{"formula": "Hf2Li4Si3O12", "sg": "R-3c", "xc": "r²SCAN", "net spin moment [μ_B/atom]": 0.00}